First-principles data

Q: What does vdW-DF2 give for SiH2(NEt2)2 adsorbed on bare W(110) (undissociated, 0.67 molecules/nm²) (remark: at best metastable, as a reacted form is lower in r2SCAN+rVV10)?
A: The shortest adsorbate–surface Si–W distance is 2.62 Å.